DFT results

formula & symmetry & case & theory & remark & result \\
\hline
the reaction AlH2Cl* → AlH2* + Cl* on Al/Rh-terminated RhAl(110) & - & - & optB88-vdW//rev-vdW-DF2 & the same calculation in rev-vdW-DF2 missed its lab check & reaction barrier measured from the adsorbed reactant 0.57 eV; E$_{TS}$ relative to the gas-phase reactant -2.37 eV \\
F on O's site in amorphous In-Ga oxide (In:Ga = 1:2) & - & at an O site originally bonded to Ga at 1.78 Å, In at 2.05 Å, In at 2.12 Å & HSE06 & a learned potential made the glass; not checked against measurements; one site in one model & V_O filling energy per ½F$_{2}$ (charge 0 vacant, +1 occupied, ε$_{F}$ at the CBM, negative if energy is released) -3.86 eV; V_O filling energy per ½F$_{2}$ (charge +2 vacant, +1 occupied, ε$_{F}$ at the CBM, negative if energy is released) -5.45 eV \\
a layer of atomic H on the Al/Ni-terminated NiAl(110) surface & - & 10.0 H atoms/nm² & rev-vdW-DF2 & this method missed its lab check on pure metals & mean adsorption energy per H atom (H taken from gaseous ½ H2, negative if exothermic) -0.25 eV \\
wurtzite Al0.67Sc0.33N with La on 8.33% of the cation sites & - & stress-free, one quasi-random Al28Sc16La4N48 cell & LDA & - & v$_{L}$ along c at constant D 8.01 km s⁻¹ \\
a-InGaZnO$_{4}$ (cooling rate 270 K/ps) & - & O atom (bonded to 1 Ga and 3 Zn at 1.82 to 2.35 Å), defect-free, quenched sample 5 & r2SCAN & such values missed their lab check; a learned potential made the glass & electric quadrupole coupling constant C_Q of the O-17 nucleus 3.35 MHz; η (EFG) 0.50 \\
BN adsorbed on Si-terminated tetragonal WSi2(112) & - & - & RPBE//rev-vdW-DF2 & the same calculation in rev-vdW-DF2 missed its lab check; the surface itself rearranges & E$_{f}$ [BH$_{3}$(g)/NH$_{3}$(g)/H$_{2}$(g) reference] 0.03 eV \\
wurtzite AlN with 16.7% Y on the cation sublattice, the Y atoms filling neighboring basal planes in turn & - & stress-free, Al40Y8N48 cell, single domain & HSE06 & not checked against measurements & e$_{33}$ 1.33 C/m²; e$_{31}$ -0.46 C/m²; e$_{15}$ -0.60 C/m²; piezoelectric modulus e$_{31}$,f of a laterally clamped film -0.95 C/m² \\
amorphous SiO$_{2}$ with 4.1 OH/nm² & - & (cyclopentadienyl)trimethoxohafnium adsorbed, 1.45 nm² cell & r²SCAN+rVV10 & one patch of a glass that a learned potential made; the slab has a lower form & dipole moment change per cell upon adsorption (positive end outward = positive) 0.44 e Å; vibrational zero-point term in the adsorption energy 0.10 eV; entropy of adsorption in the harmonic approximation at 250 °C and 1 bar -273 J/(mol K) \\
gaseous AlH2(CO) & - & name: carbonyldihydridoaluminium & ωB97M-V//ωB97X-D3(BJ) & not checked against measurements & adiabatic IE 6.85 eV \\
amorphous Al2O3 with 7.2 OH per nm² & - & reaction O-H* + AlMe2(OiPr) → O-AlMe(OiPr)* + CH4 (AlMe2(OiPr) = isopropoxodimethylaluminium) at a full inhibitor layer of bis(dimethylamino)dimethylsilane (bound by SiMe2(NMe2)2 + H* → SiC4H12N* + C2H7N; 1.8 per nm²), 1.11 nm² cell & rev-vdW-DF2//r²SCAN+rVV10 & not checked against measurements; one patch of a glass that a learned potential made; the slab has a lower form & TS energy relative to separated reactants -0.71 eV; reaction barrier from the adsorbed state 0.97 eV; inhibitor-induced shift in transition-state energy (inhibited minus uninhibited surface, each at its best site) 0.89 eV; reaction energy with the products still adsorbed, referenced to the separated reactants -2.58 eV; reaction energy between isolated reactants and isolated products -2.35 eV \\
the gas-phase reaction NbF5(NH3) → NbF5 + NH3 & - & - & PBE0-D3(BJ) & not checked against measurements & bond dissociation energy at 298 K (as an enthalpy) 111.8 kJ/mol; ΔS$_{rxn}$ at 298 K and 1 bar 145 J/(mol K) \\
amorphous multicomponent oxide with In, Ga and Zn cations in a mole ratio of 3:2:1 & - & O atom (bonded to 3 In and 1 Ga; 3.17 Å from the defect) at interstitial H (charge +1; as a hydroxyl; nearest metals Ga at 2.4 Å, Ga at 2.7 Å, In at 2.8 Å, Ga at 3.1 Å and Ga at 3.4 Å) & r2SCAN & such values missed their lab check; a learned potential made the glass & electric quadrupole coupling constant C_Q of the O-17 nucleus 2.52 MHz; η (EFG) 0.68 \\
a-C:H with a hydrogen content of 36 at.% (simulation cell C$_{96}$H$_{54}$) & - & one NO molecule & r²SCAN on r²SCAN+rVV10 geometries & not checked against measurements; the glass is a bond-switching model; the search can miss sites where the gas takes an electron or reacts & solution energy at the most stable site (relative to the free gas, negative if bound, median of 5 cells) -0.13 eV \\
an O vacancy in amorphous In-Ga oxide (In:Ga = 1:5) & - & 180-atom sample no. 6 & DD-PBE0 & a learned potential made the glass; not checked against measurements; corrected for the glass's own relaxation & (+2/0) charge transition level below the conduction band minimum, between the most stable site of each charge state 0.70 eV \\
CH$_{3}$C(C)CH$_{3}$/Mo(110) adsorption system & - & - & rev-vdW-DF2 & - & d(C_ads–Mo_surf), shortest 2.09 angstrom; length of the longest C-C bond within the adsorbed species 1.51 angstrom \\
monoclinic molybdenum dichloride dioxide (MoO$_{2}$Cl$_{2}$) & Cc & - & rev-vdW-DF2 & has imaginary modes & phonon cutoff frequency ν$_{max}$, excluding LO–TO splitting 1001 cm-1; zero-point energy 0.056 eV per atom; phonon entropy at 298 K per mole of formula units 136.8 J/(mol K) \\